Calculations on Cr diffusing by the vacancy mechanism in cubic IrAl intermetallic in Pm-3m (substitutional on the Ir site, paired with V_Ir) with optB86b-vdW on r2SCAN geometries (remark: not checked against measurements) yield a solute-vacancy binding energy (positive if they attract) of -0.31 eV.

With LAK on r2SCAN geometries, we obtain for an In atom (neighbours O at 2.14, 2.15, 2.16, 2.18, 2.19 and 2.20 Å; nearest metal Zn at 2.95 Å; 3.23 Å from the defect) at an O vacancy with one H 2.7 Å away (charge 0; as H on metal; the missing O was bonded to 1 In, 1 Ga and 1 Zn; the metals nearest to the vacant site are In at 2.0 Å, Zn at 2.1 Å, Zn at 2.3 Å, Zn at 3.1 Å and In at 3.2 Å) in amorphous InGaZnO4 (remark: a learned potential made the glass; the structure isn't a minimum in HSE06; it may ionize in a larger cell; this form is never the stable one in HSE06) a net s spin on the atom (in its PAW sphere) of 0.003 electrons, a net p spin on the atom (in its PAW sphere) of 0.000 electrons and a net d spin on the atom (in its PAW sphere) of 0.000 electrons.

Calculations on a free-standing (100) film of 6 cation layers cut from antipolar orthorhombic (Pbca) HfO2 (indexed on a 10.0 × 5.2 × 5.0 Å cell, at -3% biaxial strain, bare) with HSE06 on r2SCAN+rVV10 geometries (remark: this method missed its lab check; it may have no barrier to the lower form; only metastable; the k-mesh can miss a band edge) yield an ionisation energy (from the bulk band edge, face with the higher vacuum level) of 9.10 eV and an ionisation energy (from the bulk band edge, face with the lower vacuum level) of 9.04 eV.

Calculations on the gas-phase oxidative addition Co(CO)3 + CH4 → CoH(CH3)(CO)3 with CCSD(T)//ωB97X-D3(BJ) (remark: the same calculation in ωB97M-V missed its lab check on transition metals' reaction enthalpies; a large T1 diagnostic; a species has a lower, rearranged form) yield a reaction enthalpy at 298 K of 44.8 kJ/mol.

Calculations on cubic ZrN (zirconium nitride) in Fm-3m ([211] tensile deformation with full transverse and shear relaxation) with r2SCAN yield a stiffness of the softest long-wavelength acoustic wave (at 15% tensile strain) of 15.0 GPa.

With RPBE, we obtain for V at the Mo(110)/β-Si3N4(0001) coincidence interface (Γ = 1/1.05 atoms/nm², 15:2 interface supercell, twisted by 19.5°, Si3N4 lattice strained 3.6% and 1.5%) (remark: the same calculation in r2SCAN missed its lab check; an idealized interface, with no sites tried inside the Si3N4; the fracture surfaces are metastable) a Rice-Wang change in the work of separation per solute atom (negative if embrittling) (solute on the Mo fracture surface) of 0.20 eV.

Calculations on Si incorporated on the N sublattice in wurtzite AlN in P63mc (within the relaxation time approximation at 300 K, 1 × 10^20 defects per cm^3, each with charge +1 and 2 unpaired electrons, no scattering by free carriers) with PBEsol (partly with r2SCAN force constants) + T-matrix and Boltzmann transport (remark: the same calculation in r2SCAN missed its lab check on dopants that give free carriers; the defect's scattering is probably a little low; leaves out scattering by the defect's spin or reorientation; from a small supercell, whose images affect the defect strongly; sensitive to a small gap between the defect's levels) yield a phonon frequency (below which 50% of the heat is carried) of 7.1 THz and a phonon mean free path (below which 50% of the heat is carried) of 28 nm.

With r2SCAN-D4/SMD//B3LYP-D4, we obtain for aqueous H2O2/NH3 oxidation of the edge SiH(OH)-Si bond on an H-terminated Si10 cage representing Si(100) (stepwise oxidation by 1 molar preassociated etchant with 3 added explicit waters) (remark: this method missed its lab check) a Gibbs energy of the reactant complex relative to the separated reactants (25 °C) of 5.7 kJ/mol, a Gibbs energy of the first transition state relative to the separated reactants (Si-O forms, 25 °C) of 39.1 kJ/mol, a Gibbs energy of the intermediate relative to the separated reactants (adduct, 25 °C) of 28.6 kJ/mol, a Gibbs energy of the second transition state relative to the separated reactants (Si-O forms, Si-Si breaks, O-O breaks and H transfer, 25 °C) of 11.8 kJ/mol and a Gibbs energy of the product complex relative to the separated reactants (25 °C) of -481.3 kJ/mol.

With r2SCAN, we obtain for substitutional Y on the Ta site in amorphous Ta50N32O18 (site-averaged) (remark: not checked against measurements; a learned potential made the glass) a substitution energy (against bulk Y and bulk Ta) of -0.27 eV.

Calculations on the Si–N complex (Si_Ga–N_P) in 3C-GaP (charge 0, spin 1/2, about Cs symmetry, nucleus: Si with 1 N at 1.83 Å and 3 P at 2.32 to 2.33 Å, part of the defect and with the most spin) with HSE06 (remark: probably depends on the cell's size; the isotropic part lacks core polarization) yield an isotropic ²⁹Si hyperfine coupling a of -265 MHz and an axial ²⁹Si hyperfine coupling b (A∥ = a + 2b) of -3.09 MHz.

Calculations on a surface Zr atom (bonded to 6 O, and to F of the adsorbate; 0.8 Å below the adsorbate-free surface's top heavy atom) beside intact adsorbed HF on clean m-ZrO2(-111) (adsorbate coverage of 0.75 per nm²) with r2SCAN ΔSCF on r2SCAN+rVV10 geometries (remark: its lab check passed, but had no case like this; at best metastable, as a reacted form is lower; less sure for a transition metal in a compound) yield a core-level Zr 3d5/2 binding-energy shift (relative to the substrate's own line) of 0.08 eV, an initial-state part of the Zr 3d5/2 shift (relative to the substrate's own line) of -0.04 eV and a final-state (screening) part of the Zr 3d5/2 shift (relative to the substrate's own line) of 0.12 eV.

Calculations on the etch step (*N)2Si(OH)2 + H2O(g) + NH3(g) → (*N)Si(OH)3 + *NH + NH3(g) (H2O breaking the Si-N back bond, with NH3 as the proton's relay; once the site has reacted with 1 H2O; the site also has a dative bond to *NH2) on β-Si3N4(0001) with 6.0 NH2 and 6.0 NH per nm² (1.50 nm² cell) with ωB97M-V//r2SCAN+rVV10 with a CCSD(T) cluster correction (remark: r2SCAN+rVV10 missed its lab check on barriers; a barrierless path may exist; a higher saddle may lie on the way; a lower path may exist; other bonds change too; the saddle covers only a later part of the step) yield an activation barrier (from the adsorbed state) of 2.74 eV and a transition-state energy (relative to the separated reactants) of 1.82 eV.

With LAK on r2SCAN geometries, we obtain for an O atom (bonded to 1 Ga and 2 Zn; 3.67 Å from the defect) at an O vacancy (charge +2; the missing O was bonded to 2 In and 2 Zn; nearest metals Zn at 2.1 Å, In at 2.3 Å, In at 2.3 Å, Zn at 2.4 Å and Zn at 3.5 Å) in amorphous 2:1:3 indium-gallium-zinc oxide (remark: such values missed their lab check; a learned potential made the glass) a quadrupole coupling C_Q of ¹⁷O of 2.96 MHz.

With rev-vdW-DF2//r2SCAN+rVV10, we obtain for the reaction O-H* + SnCl4 → O-SnCl3* + HCl (first ligand exchange) on hydroxylated Al2O3(0001) of the α phase, with 15.3 bridging OH groups per nm² (calculated in a cell of 1.37 square nanometers) (remark: r2SCAN+rVV10 missed its lab check on barriers) an activation barrier (from the adsorbed state) of 0.69 eV, a transition-state energy (relative to the separated reactants) of -0.58 eV, a reverse barrier (from the adsorbed products) of 0.31 eV and an overall barrier (largest rise from any state to a later one, desorption included) of 0.81 eV.

With transition-state theory on HSE06-D3(BJ)//r2SCAN+rVV10, we obtain for the reaction GeH3SiH3(g) + H* → SiH3* + GeH4(g) (exchange with a surface group; the molecule's Si atom gives one of its own H atoms to the leaving group, and takes the surface's) at a surface Si atom on (2×1) phase of H-capped Si(001) (calculated in a cell of 2.36 square nanometers) (remark: not checked against measurements; a lower path may exist) a log10 of the rate constant of crossing the barrier in s⁻¹ (from the adsorbed state, 800 °C) of 3.5 and a log10 of the rate constant of crossing the barrier in s⁻¹ (from the adsorbed state, 1000 °C) of 5.0.

Calculations on the etch step (*O)2SiF2 + HCl(g) → (*O)SiClF2 + *OH (HCl breaking the Si-O back bond; once the site has reacted with 1 HF) on a-SiO2 with a free-OH surface coverage of 1.4 groups/nm² (1.45 nm² slab cell, reaction at the Si with starting bonds of 1.58 and 1.58 Å to F and 1.59 and 1.61 Å to O, of which the 1.59 Å one is cleaved) with transition-state theory on rev-vdW-DF2//r2SCAN+rVV10 (remark: r2SCAN+rVV10 missed its lab check on barriers; one patch of a glass that a learned potential made; one site of one small amorphous model; the surface is metastable, as it has a lower form) yield a log10 of the rate of crossing the barrier in s⁻¹ (from the gas at 1 Torr, per free site, 25 °C) of -15.8, a log10 of the rate of crossing the barrier in s⁻¹ (from the gas at 1 Torr, per free site, 250 °C) of -8.4, a log10 of the rate of crossing the barrier in s⁻¹ (from the gas at 1 Torr, per free site, 600 °C) of -4.3, a log10 of the rate constant of crossing the barrier in s⁻¹ (from the adsorbed state, 25 °C) of -11.4, a log10 of the rate constant of crossing the barrier in s⁻¹ (from the adsorbed state, 250 °C) of -1.7 and a log10 of the rate constant of crossing the barrier in s⁻¹ (from the adsorbed state, 600 °C) of 3.4.